Calculated properties

compound  symmetry  system  method  remark  result
IrAl  Pm-3m  Ge diffusing by the vacancy mechanism, on Ir's site, paired with a vacancy of Ir  optB86b-vdW on r2SCAN geometries  not checked against measurements; an upper bound; activation energies built on it missed their lab check  migration barrier (in all three dimensions) 4.19 eV; top of the highest hop in which the guest moves (above the lowest guest-vacancy pair) 1.10 eV
molybdenum mononitride (MoN)  Pnma  interstitial Fe (Fe_{i}) diffusion, axes b < c < a  r2SCAN meta-GGA  not checked against measurements; the perfect host can distort, which makes this less sure  migration barrier (along [010]) 3.59 eV; upper bound on the migration barrier (in all three dimensions) 3.61 eV; solution energy at the highest saddle (against bulk Fe) 7.95 eV
hafnium nitride (HfN)  Fm-3m  Sb diffusing by the vacancy mechanism, on N's site, paired with a vacancy of N  optB86b-vdW on r2SCAN geometries  not checked against measurements; activation energies built on it missed their lab check  migration barrier (in all three dimensions) 3.25 eV; top of the highest hop in which the guest moves (above the lowest guest-vacancy pair) 3.10 eV
vanadium nitride (VN)  P-6m2  interstitial Ge (Ge_{i}) diffusion  r2SCAN meta-GGA  not checked against measurements  migration barrier (in all three dimensions) 1.37 eV; solution energy at the highest saddle (against bulk Ge) 13.47 eV; energy of the true interstitial above the lowest form, where it takes a host atom's site 0.06 eV; migration barrier as a true interstitial, never resting on a host atom's site 1.31 eV
zirconium disilicide (ZrSi2)  Cmcm  Rh diffusing by the vacancy mechanism, on Si's site, paired with a vacancy of Si, axes c < a < b  r2SCAN meta-GGA  not checked against measurements; activation energies built on it missed their lab check  migration barrier (within the (010) plane) 1.46 eV; upper bound on the migration barrier (in all three dimensions) 1.75 eV; top of the highest hop in which the guest moves (above the lowest guest-vacancy pair) 1.46 eV
molybdenum monocarbide (MoC)  P-6m2  Li diffusing by the vacancy mechanism, on Mo's site, paired with a vacancy of Mo  PBEsol on r2SCAN geometries  not checked against measurements; activation energies built on it missed their lab check  migration barrier (within the (001) plane) 2.71 eV; upper bound on the migration barrier (in all three dimensions) 3.49 eV; top of the highest hop in which the guest moves (above the lowest guest-vacancy pair) 0.89 eV
Ti2CN  I41/amd  Ge migration by the interstitial mechanism, an ordered alloy  RPBE on r2SCAN geometries  not checked against measurements  migration barrier (along [100]) 2.00 eV; migration barrier (within the (001) plane) 2.86 eV; migration barrier (in all three dimensions) 3.01 eV; solution energy at the highest saddle (against bulk Ge) 10.39 eV; energy of the true interstitial above the lowest form, where it takes a host atom's site 1.29 eV; migration barrier as a true interstitial, never resting on a host atom's site 0.72 eV
Ta4N5  I4/m  Zn migration by the interstitial mechanism  optB86b-vdW on r2SCAN geometries  not checked against measurements  migration barrier (along [001]) 5.18 eV; upper bound on the migration barrier (in all three dimensions) 5.26 eV; solution energy at the highest saddle (against bulk Zn) 7.37 eV
hafnium (Hf)  P63/mmc  Nb diffusing by the vacancy mechanism, on Hf's site, paired with a vacancy of Hf  PBEsol on r2SCAN geometries  not checked against measurements  migration barrier (within the (001) plane) 0.74 eV; upper bound on the migration barrier (in all three dimensions) 0.81 eV; top of the highest hop in which the guest moves (above the lowest guest-vacancy pair) 0.74 eV; solute-vacancy binding energy (positive if they attract) 0.09 eV
diniobium nitride (Nb2N)  P-31m  K diffusing by the vacancy mechanism, on Nb's site, paired with a vacancy of Nb  r2SCAN meta-GGA  not checked against measurements; activation energies built on it missed their lab check  migration barrier (within the (001) plane) 4.61 eV; upper bound on the migration barrier (in all three dimensions) 4.84 eV; top of the highest hop in which the guest moves (above the lowest guest-vacancy pair) 3.96 eV
Ta2C  P-3m1  Ca migration by the vacancy mechanism, on Ta's site, paired with a vacancy of Ta  optB86b-vdW on r2SCAN geometries  not checked against measurements; activation energies built on it missed their lab check  migration barrier (within the (001) plane) 4.13 eV; upper bound on the migration barrier (in all three dimensions) 6.62 eV; top of the highest hop in which the guest moves (above the lowest guest-vacancy pair) 2.94 eV
the Ti adatom on Si-terminated C49 TiSi2(110)  -  top atoms shifted to the lowest form found in the cut's own cell  GGA-PBEsol  the same calculation in r2SCAN missed its lab check on pure metals' adatoms; its lowest form is Si vacancy plus Ti on Si's site plus 2 × Si adatom; a lower form of the defect may exist; uses lower magnetic states in which it wasn't relaxed; another, rearranged cut of this plane is lower; this form of the face wouldn't be stable in equilibrium  migration barrier (along [001]) 1.65 eV; activation energy of diffusion, formation plus migration (along [001], stoichiometric crystal at 300 °C) 1.86 eV; saddle-point energy relative to the unreconstructed defect (along [001]) 1.11 eV
Ti2AlC  P63/mmc  interstitial Nb (Nb_{i}) diffusion  RPBE on r2SCAN geometries  not checked against measurements  migration barrier (within the (001) plane) 0.44 eV; solution energy at the highest saddle (against bulk Nb) 2.58 eV; energy of the true interstitial above the lowest form, where it takes a host atom's site 0.23 eV; migration barrier as a true interstitial, never resting on a host atom's site 0.75 eV
niobium disilicide (NbSi2)  P6222  Ag diffusing by the vacancy mechanism, on Si's site, paired with a vacancy of Si  PBEsol on r2SCAN geometries  not checked against measurements; activation energies built on it missed their lab check  migration barrier (along [001]) 0.91 eV; upper bound on the migration barrier (in all three dimensions) 1.18 eV; top of the highest hop in which the guest moves (above the lowest guest-vacancy pair) 0.54 eV
rhodium silicide (RhSi)  Pnma  Cd diffusing by the vacancy mechanism, on Si's site, paired with a vacancy of Si, axes b < a < c  r2SCAN meta-GGA  not checked against measurements; activation energies built on it missed their lab check  migration barrier (along [010]) 1.17 eV; upper bound on the migration barrier (in all three dimensions) 2.32 eV; top of the highest hop in which the guest moves (above the lowest guest-vacancy pair) 0.48 eV
OsAl  Pm-3m  W diffusing by the vacancy mechanism, on Al's site, paired with a vacancy of Al  optB86b-vdW on r2SCAN geometries  not checked against measurements; activation energies built on it missed their lab check  migration barrier (in all three dimensions) 5.20 eV; top of the highest hop in which the guest moves (above the lowest guest-vacancy pair) 5.20 eV
ditungsten carbide (W2C)  P-31m  Y diffusing by the vacancy mechanism, on W's site, paired with a vacancy of W  optB86b-vdW on r2SCAN geometries  not checked against measurements; activation energies built on it missed their lab check  migration barrier (along [001]) 3.25 eV; upper bound on the migration barrier (in all three dimensions) 3.34 eV; top of the highest hop in which the guest moves (above the lowest guest-vacancy pair) 1.73 eV
tungsten disilicide (WSi2)  I4/mmm  Rh diffusing by the vacancy mechanism, on W's site, paired with a vacancy of W  r2SCAN meta-GGA  not checked against measurements; an upper bound; activation energies built on it missed their lab check  migration barrier (within the (001) plane) 6.82 eV; upper bound on the migration barrier (in all three dimensions) 7.84 eV; top of the highest hop in which the guest moves (above the lowest guest-vacancy pair) 5.45 eV
Cu  Fm-3m  Cd migration by the vacancy mechanism, on Cu's site, paired with a vacancy of Cu  r2SCAN meta-GGA  not checked against measurements  migration barrier (in all three dimensions) 0.82 eV; top of the highest hop in which the guest moves (above the lowest guest-vacancy pair) 0.44 eV; solute-vacancy binding energy (positive if they attract) 0.26 eV
nickel monoaluminide (NiAl)  Pm-3m  Sn diffusing by the vacancy mechanism, starting from Sn on Ni's site and a vacancy of Ni, whose lowest pair has Sn moved to Al's site  RPBE on r2SCAN geometries  not checked against measurements; an upper bound; activation energies built on it missed their lab check  migration barrier (in all three dimensions) 2.33 eV; top of the highest hop in which the guest moves (above the lowest guest-vacancy pair) 1.19 eV
ruthenium monosilicide (RuSi)  Pm-3m  Pd diffusing by the vacancy mechanism, on Ru's site, paired with a vacancy of Ru  r2SCAN meta-GGA  not checked against measurements; an upper bound; activation energies built on it missed their lab check  migration barrier (in all three dimensions) 3.95 eV; top of the highest hop in which the guest moves (above the lowest guest-vacancy pair) 2.24 eV
interstitial C diffusion along the (011) twin boundary in MnP-type NiSi  -  -  GGA-PBEsol  not checked against measurements  migration barrier (along [100]) 1.37 eV; migration barrier (along [01-1]) 1.45 eV; migration barrier in the easiest direction minus the bulk's 0.43 eV; migration barrier in the easiest direction minus the bulk's, plus the segregation energy -0.22 eV
niobium carbide (NbC)  Fm-3m  Ta diffusing by the vacancy mechanism, on Nb's site, paired with a vacancy of Nb  optB86b-vdW on r2SCAN geometries  not checked against measurements; activation energies built on it missed their lab check  migration barrier (in all three dimensions) 5.34 eV; top of the highest hop in which the guest moves (above the lowest guest-vacancy pair) 5.34 eV
ScAl  Pm-3m  Ta diffusing by the vacancy mechanism, on Al's site, paired with a vacancy of Al  PBEsol on r2SCAN geometries  not checked against measurements; the whole cell distorts, so it may depend on the cell's size; an upper bound; activation energies built on it missed their lab check  migration barrier (in all three dimensions) 2.73 eV; top of the highest hop in which the guest moves (above the lowest guest-vacancy pair) 2.20 eV
V2AlC  P63/mmc  K migration by the vacancy mechanism, on Al's site, paired with a vacancy of Al  PBEsol on r2SCAN geometries  not checked against measurements; activation energies built on it missed their lab check  migration barrier (within the (001) plane) 1.23 eV; top of the highest hop in which the guest moves (above the lowest guest-vacancy pair) 1.23 eV
niobium diboride (NbB2)  P6/mmm  Mo diffusing by the vacancy mechanism, on Nb's site, paired with a vacancy of Nb  PBEsol on r2SCAN geometries  not checked against measurements; activation energies built on it missed their lab check  migration barrier (within the (001) plane) 5.92 eV; upper bound on the migration barrier (in all three dimensions) 8.63 eV; top of the highest hop in which the guest moves (above the lowest guest-vacancy pair) 5.43 eV
zirconium carbide (ZrC)  Fm-3m  Bi diffusing by the vacancy mechanism, on Zr's site, paired with a vacancy of Zr  optB86b-vdW on r2SCAN geometries  not checked against measurements; an upper bound; a lower path may be missing; activation energies built on it missed their lab check  migration barrier (in all three dimensions) 6.08 eV; top of the highest hop in which the guest moves (above the lowest guest-vacancy pair) 4.34 eV
iridium monosilicide (IrSi)  Pnma  interstitial Na (Na_{i}) diffusion, axes b < a < c  PBEsol on r2SCAN geometries  not checked against measurements  migration barrier (along [010]) 1.72 eV; migration barrier (in all three dimensions) 2.12 eV; solution energy at the highest saddle (against bulk Na) 5.16 eV; energy of the true interstitial above the lowest form, where it takes a host atom's site 1.18 eV; migration barrier as a true interstitial, never resting on a host atom's site 0.94 eV
trinickel silicide (Ni3Si)  Pm-3m  Hf diffusing by the vacancy mechanism, starting from Hf on Ni's site and a vacancy of Ni, whose lowest pair has Hf moved to Si's site  r2SCAN meta-GGA  not checked against measurements; an upper bound; activation energies built on it missed their lab check  migration barrier (in all three dimensions) 1.34 eV; top of the highest hop in which the guest moves (above the lowest guest-vacancy pair) 0.18 eV
tantalum disilicide (TaSi2)  P6222  interstitial Be (Be_{i}) diffusion  r2SCAN meta-GGA  not checked against measurements  migration barrier (along [100]) 1.77 eV; migration barrier (in all three dimensions) 2.26 eV; solution energy at the highest saddle (against bulk Be) 3.54 eV
Ti  P63/mmc  Ca migration by the vacancy mechanism, on Ti's site, paired with a vacancy of Ti  RPBE on r2SCAN geometries  not checked against measurements; a structure wasn't relaxed in its final electronic state  migration barrier (in all three dimensions) 0.89 eV; top of the highest hop in which the guest moves (above the lowest guest-vacancy pair) 0.89 eV; solute-vacancy binding energy (positive if they attract) 0.62 eV
TiSi  Pnma  Os migration by the vacancy mechanism, on Ti's site, paired with a vacancy of Ti, axes b < c < a  RPBE on r2SCAN geometries  not checked against measurements; activation energies built on it missed their lab check  migration barrier (along [010]) 3.09 eV; upper bound on the migration barrier (in all three dimensions) 3.52 eV; top of the highest hop in which the guest moves (above the lowest guest-vacancy pair) 2.60 eV